With r2SCAN + a Boltzmann size-effect model, we obtain for Heusler ScNi2In (single-crystalline, (111) top surface, I ∥ [10-1], specularity parameter p = 0 at all surfaces) (remark: not checked against measurements; its bulk resistivity comes from a calculation that missed its lab check) a square-wire resistivity at 295 K (5 nm wide) of 36.2 μΩ cm, a square-wire resistivity at 295 K (10 nm wide) of 24.9 μΩ cm and a square-wire resistivity at 295 K (20 nm wide) of 19.5 μΩ cm.
With r2SCAN + a Boltzmann size-effect model, we obtain for L12 NbZn3 (Pm-3m) (single-crystalline, (001) top surface, I ∥ [100], specularity parameter p = 0 at all surfaces) (remark: not checked against measurements; its bulk resistivity comes from a calculation that missed its lab check) a square-wire resistivity at 295 K (5 nm wide) of 44.2 μΩ cm, a square-wire resistivity at 295 K (10 nm wide) of 27.7 μΩ cm and a square-wire resistivity at 295 K (20 nm wide) of 19.2 μΩ cm.
With r2SCAN + a Boltzmann size-effect model, we obtain for epsilon-dititanium nitride (P42/mnm) (single-crystalline, (110) top surface, I ∥ [001], specularity parameter p = 0 at all surfaces) (remark: not checked against measurements; its bulk resistivity comes from a calculation that missed its lab check) a square-wire resistivity at 295 K (5 nm wide) of 21.9 μΩ cm, a square-wire resistivity at 295 K (10 nm wide) of 17.2 μΩ cm and a square-wire resistivity at 295 K (20 nm wide) of 15.0 μΩ cm.
Calculations on Ni5Al3 (Cmmm) ((101) top surface, in-plane current perpendicular to [010], single crystal, fully diffuse surfaces, setting with a < b) with r2SCAN + a Boltzmann size-effect model (remark: not checked against measurements; its bulk resistivity comes from a calculation that missed its lab check) yield a square-wire resistivity at 295 K (5 nm wide) of 28.3 μΩ cm, a square-wire resistivity at 295 K (10 nm wide) of 19.8 μΩ cm and a square-wire resistivity at 295 K (20 nm wide) of 15.2 μΩ cm.
Calculations on LaCu2 (P6/mmm) ((10-11) single crystal, in-plane transport perpendicular to [-12-10], fully diffuse surface scattering (p = 0)) with r2SCAN + a Boltzmann size-effect model (remark: not checked against measurements; its bulk resistivity comes from a calculation that missed its lab check) yield a square-wire resistivity at 295 K (5 nm wide) of 51.0 μΩ cm, a square-wire resistivity at 295 K (10 nm wide) of 35.9 μΩ cm and a square-wire resistivity at 295 K (20 nm wide) of 28.5 μΩ cm.
With r2SCAN + a Boltzmann size-effect model, we obtain for Li2PtGa (F-43m) ((111) single crystal, in-plane transport perpendicular to [10-1], fully diffuse surface scattering (p = 0)) (remark: not checked against measurements; its bulk resistivity comes from a calculation that missed its lab check) a square-wire resistivity at 295 K (5 nm wide) of 24.9 μΩ cm, a square-wire resistivity at 295 K (10 nm wide) of 16.5 μΩ cm and a square-wire resistivity at 295 K (20 nm wide) of 12.3 μΩ cm.
Calculations on NiAs-type AuSn (no grain boundaries, completely diffuse surface scattering, orientation average) with r2SCAN + spin-orbit coupling + a Boltzmann size-effect model (remark: not checked against measurements; its bulk resistivity comes from a calculation that missed its lab check) yield a square-wire resistivity at 295 K (5 nm wide) of 35.7 μΩ cm, a square-wire resistivity at 295 K (10 nm wide) of 24.1 μΩ cm, a square-wire resistivity at 295 K (20 nm wide) of 18.3 μΩ cm and a square-wire resistivity at 295 K (50 nm wide) of 15.0 μΩ cm.
With r2SCAN + a Boltzmann size-effect model, we obtain for SrCu2Si2 (I4/mmm) ((001) single crystal, in-plane transport perpendicular to [100], fully diffuse surface scattering (p = 0)) (remark: not checked against measurements; its bulk resistivity comes from a calculation that missed its lab check) a square-wire resistivity at 295 K (5 nm wide) of 42.5 μΩ cm, a square-wire resistivity at 295 K (10 nm wide) of 26.6 μΩ cm and a square-wire resistivity at 295 K (20 nm wide) of 18.6 μΩ cm.
Calculations on S-phase Al2CuMg (single-crystalline, (001) top surface, I ∥ [100], specularity parameter p = 0 at all surfaces) with r2SCAN + a Boltzmann size-effect model (remark: not checked against measurements; its bulk resistivity comes from a calculation that missed its lab check) yield a square-wire resistivity at 295 K (5 nm wide) of 27.7 μΩ cm, a square-wire resistivity at 295 K (10 nm wide) of 16.6 μΩ cm and a square-wire resistivity at 295 K (20 nm wide) of 10.9 μΩ cm.
Calculations on AuCu3-type YIn3 (Pm-3m) ((110) single crystal, in-plane transport perpendicular to [001], fully diffuse surface scattering (p = 0)) with r2SCAN + a Boltzmann size-effect model (remark: not checked against measurements; its bulk resistivity comes from a calculation that missed its lab check) yield a square-wire resistivity at 295 K (5 nm wide) of 33.1 μΩ cm, a square-wire resistivity at 295 K (10 nm wide) of 23.5 μΩ cm and a square-wire resistivity at 295 K (20 nm wide) of 18.3 μΩ cm.
Calculations on LiRuIn2 (Fm-3m) (single-crystalline, (111) top surface, I ∥ [10-1], specularity parameter p = 0 at all surfaces) with r2SCAN + a Boltzmann size-effect model (remark: not checked against measurements; its bulk resistivity comes from a calculation that missed its lab check) yield a square-wire resistivity at 295 K (5 nm wide) of 29.9 μΩ cm, a square-wire resistivity at 295 K (10 nm wide) of 20.5 μΩ cm and a square-wire resistivity at 295 K (20 nm wide) of 15.7 μΩ cm.
With r2SCAN + spin-orbit coupling + a Boltzmann size-effect model, we obtain for MgPd5P (P4/mmm) (no grain boundaries, completely diffuse surface scattering, orientation average) (remark: not checked against measurements; its bulk resistivity comes from a calculation that missed its lab check) a square-wire resistivity at 295 K (5 nm wide) of 51.9 μΩ cm, a square-wire resistivity at 295 K (10 nm wide) of 31.7 μΩ cm, a square-wire resistivity at 295 K (20 nm wide) of 21.3 μΩ cm and a square-wire resistivity at 295 K (50 nm wide) of 15.2 μΩ cm.